| formula | method | result |
|---|---|---|
| Ni3Sn4(100) (C2/m) with a PtSe2(0001) (P-3m1) overlayer | r²SCAN+rVV10 | shortest distance across 2.21 Å |
| CdS(11-20) (P63mc) with a TiAl3(101) (I4/mmm) overlayer | r²SCAN+rVV10 | shortest distance across 2.28 Å; interface dipole 0.0284 eV |
| Ga2AsP(100) (P-4m2) [zincblende (110)] with a CoAl(110) (Pm-3m) overlayer | r²SCAN+rVV10 | shortest distance across 2.20 Å; interface dipole 0.758 eV |
| Sb2TeSe2(0001) (R3m) with a TiN(100) (Fm-3m) overlayer | r²SCAN+rVV10 | shortest distance across 3.14 Å; interface dipole -1.17 eV |